First-principles data

Crystal	Symmetry	Case	Functional	Result
NaYO2	I41/amd	-	HSE06+BSE	refractive index at 589 nm including excitonic effects 2.027
V2MoO8	Cmm2, no. 35	-2.25% uniaxial strain along [010]	hybrid DFT (HSE06)	theoretical VBM–CBM gap 2.35 eV
YSc2AlN4	R-3m	-	r2SCAN+SOC	theoretical Eg^dir 1.655 eV
MoPd2	Immm	-	DFT (r2SCAN)	heat of formation -0.09 eV/atom